DFT results

Ti on W's site beside a vacancy of Se in free-standing monolayer 2H-WSe2
functional: dielectric-dependent range-separated hybrid r²SCAN
remark: such values missed their lab check
(+1/0) level relative to the valence band maximum: 0.14 eV
(+1/0) level's depth below the conduction band minimum: 2.44 eV
ε(+1/0) vs. vacuum: -5.63 eV
(0/-1) level relative to the valence band maximum: 1.01 eV
(0/-1) level's depth below the conduction band minimum: 1.57 eV
ε(0/-1) vs. vacuum: -4.76 eV

polar orthorhombic (Pca21) HfO2 with Ce on 12.5% of the cation sites, (111) film at -2% biaxial strain, one quasi-random Hf28Ce4O64 cell
functional: r²SCAN+rVV10
mean Born charge of cerium: 5.53 e
mean Born charge of hafnium: 5.27 e
mean Born charge of oxygen: -2.65 e

low-density a-InGaZnO4 (ρ = 4.75 g/cm³), O atom (bonded to 3 In; 2.66 Å from the defect) at an O vacancy holding one H (charge -1; as H on metal; the missing O was bonded to 3 In; nearest metals In at 1.6 Å, In at 1.9 Å, In at 2.1 Å, Zn at 3.0 Å and Zn at 3.3 Å)
functional: LAK on r²SCAN geometries
remark: such values missed their lab check; a learned potential made the glass; it may ionize in a larger cell; metals trap two of the electrons, and in HSE06 such forms are almost never as stable as charge +1
nuclear quadrupole coupling constant C_Q of ¹⁷O: -2.92 MHz

H-capped silicon (100)-(2×1) surface, one H on each atom of the dimers, reaction Si-H* + HfCl4 → Si-Cl* + HfHCl3, 1.18 nm² supercell, gas pressure 10 Pa
functional: transition-state theory on r²SCAN+rVV10
remark: this method missed its lab check on sticking probabilities
log10 of the net rate per site in s⁻¹ at 150 °C, ignoring competing reactions: -9.7
log10 of the net rate per site in s⁻¹ at 250 °C, ignoring competing reactions: -7.8
log10 of the net rate per site in s⁻¹ at 350 °C, ignoring competing reactions: -6.6
log10 of the net rate per site in s⁻¹ at 450 °C, ignoring competing reactions: -5.7

rock-salt AlN co-doped with 16.7 at.% Ca and 16.7 at.% Zr (cation basis), no applied stress, one SQS realization with cell contents Al32Ca8Zr8N48
functional: HSE06 on r²SCAN+rVV10 geometries
remark: the same calculation in r2SCAN+rVV10 missed its lab check
E − Ewz: 234.1 meV per formula unit

pseudomorphic Si0.5Ge0.5(001)-2×1 on the Si lattice (−2.0% strain), with co-adsorbed H on sites surrounding the reaction site, reaction SiHCl3(g) → SiHCl2* + Cl* (dissociative adsorption; SiHCl2 goes to the Ge atom and Cl to the Si atom) at the two atoms of one dimer (bare Si and bare Ge), surface cell area 2.36 nm²
functional: RPBE//r²SCAN+rVV10
remark: r2SCAN+rVV10 missed its lab check on barriers; a barrierless path may exist; one random arrangement of the alloy
surface reaction barrier from the adsorbed reactant, E_act: 0.22 eV
apparent barrier referenced to separated reactants: 0.59 eV
reverse barrier: 1.74 eV
max(Ej − Ei) over all states i and later states j of the reaction path: 0.59 eV

V_O near the m-HfO2(001)/a-SiO2 interface, 1.5 Å into the monoclinic HfO2 from interface 1, total charge +2, reaction: H in the O vacancy + H on a nearby anion → the vacancy + H2
functional: r2SCAN
remark: one path at one site in one model; only H's modes are counted; not checked against measurements
zero-point energy of the transition state minus that of the reactant state, with hydrogen: -0.083 eV
ZPE correction to Ea,fwd with D in place of H: -0.059 eV
zero-point vibrational energy correction to the reverse activation barrier, ordinary hydrogen (¹H): -0.007 eV
zero-point correction to the reverse barrier with deuterium: -0.005 eV
ΔE_ZPE (reaction, H): -0.077 eV
zero-point energy correction to the reaction energy, with deuterium: -0.054 eV

sapphire (Al2O3), carbon substituting for oxygen, charge +3, C1 symmetry, local vibrational mode: the 2nd highest of 2, an asymmetric O-C-O stretch
functional: r2SCAN
remark: its lab check passed, but had no case like this; may lie within the host's longitudinal optical band
harmonic wavenumber ν̃: 924 cm⁻¹
vibrational frequency in the harmonic approximation with the defect's C labelled as ¹³C rather than ¹²C: 908 cm⁻¹
ω_harm (¹⁶O→¹⁸O, one O at 1.45 Å from defect C): 914 cm⁻¹

amorphous indium-gallium oxide (1:1 In:Ga), H atom (neighbours Ga at 1.64 Å (which has 4 O), In at 2.14 Å (5 O); nearest O at 2.49 and 2.56 Å) at an O vacancy holding one H (charge 0; as H on metal; the missing O was bonded to 1 In and 2 Ga; nearest metals In at 1.6 Å, Ga at 2.0 Å, Ga at 2.7 Å, Ga at 3.5 Å and In at 3.7 Å)
functional: r2SCAN
remark: a learned potential made the glass; this form is never the stable one in HSE06
s-projected atomic spin population (PAW sphere): 0.004 electrons

perovskite SrTiO3 with 4 Sr replaced by Ba in a supercell of 8 formula units, one quasi-random cell, (001) film at +1% biaxial strain, space group Ama2, pseudocubic axes a ≤ b, single domain at 0 K and fixed strain
functional: LDA
remark: the same calculation in r2SCAN+rVV10 missed its lab check; for one orientation of the dopants; the cell is polar, so this may be a frozen ferroelectric's response; omits the quantum motion that keeps real SrTiO3 non-polar
directionally averaged static relative permittivity εr: 125
static relative permittivity along the film normal: 212
static relative permittivity along the a axis: 80.7
static dielectric tensor component εbb: 80.7
c-axis static κ: 212

cubic In2O3, technetium substituting for indium, ground-state configuration in each charge state
functional: HSE06
remark: the supercell may bias an open shell's anisotropy; not checked against measurements
change in charged-state formation energy at EF = VBM, q = +1, hydrostatic ΔV/V = -1.5%: -81 meV
change in charged-state formation energy at EF = VBM, q = +1, hydrostatic ΔV/V = +1.5%: 78 meV
strain-induced change in formation energy of the defect in charge state +1 with the Fermi level at the valence band maximum, most favourable orientation, (001) biaxial strain of -2%: -74 meV
strain-induced change in formation energy of the defect in charge state +1 with the Fermi level at the valence band maximum, most favourable orientation, (001) biaxial strain of +2%: 138 meV
change in defect formation energy at -1% strain under uniaxial stress along [110] for charge state +1, most favorable orientation, Fermi level at the VBM: -19 meV
change in defect formation energy at +1% strain under uniaxial stress along [110] for charge state +1, most favorable orientation, Fermi level at the VBM: 14 meV

the reaction CHNH2* → CHNH* + H* on Si-terminated tetragonal WSi2(112)
functional: harmonic transition-state theory on rev-vdW-DF2
remark: this method missed its lab check on barriers
lg(k_rev/s⁻¹) at 300 °C, site-normalised, unit coverages: 3.3

EtOH adsorbed on bare GaAs(110), coverage 0.74 per nm², intact
functional: r²SCAN+rVV10
remark: this method missed its lab check
adsorption energy, negative when adsorption is favourable: -1.10 eV

Ir(111) with adsorbed AlHCl2
functional: detailed balance with unit sticking on r²SCAN+rVV10//rev-vdW-DF2
remark: the same calculation in rev-vdW-DF2 missed its lab check on binding energies; a bond is so stretched that an adsorbate may be little more than its pieces
base-10 logarithm of the desorption rate constant in s⁻¹ at 200 °C: -20.7
base-10 logarithm of the desorption rate constant in s⁻¹ at 300 °C: -14.1
base-10 logarithm of the desorption rate constant in s⁻¹ at 400 °C: -9.6

free-standing (001) slab of tetragonal (P42/nmc) ZrO2 with 6 cation layers, planes indexed using lattice constants 3.6, 3.6, 5.2 Å, after adsorption of 4 H2O on each face of the 26 Å² cell
functional: HSE06 on r²SCAN+rVV10 geometries
remark: this method missed its lab check; it may have no barrier to the lower form; some molecules are loosely bound and turn easily; sensitive to the arrangement of H; only metastable; the k-mesh can miss a band edge
E_vac − E_VBM(bulk) averaged over both surfaces: 8.26 eV

one Cu atom on free-standing monolayer 1H-NbS2 with two S vacancies, one in each face and as close as they can be, at the transition state for passing through
functional: rev-vdW-DF2
vertical distance from the sheet midplane: 0.04 Å
Bader effective charge of Cu, positive for electron loss: -0.47 e
m_Hirshfeld(Cu): 0.00 Bohr magnetons
net spin moment: 0 Bohr magnetons
d_min(Cu–Nb): 2.41 Å
energy penalty for distorting the sheet: 0.90 eV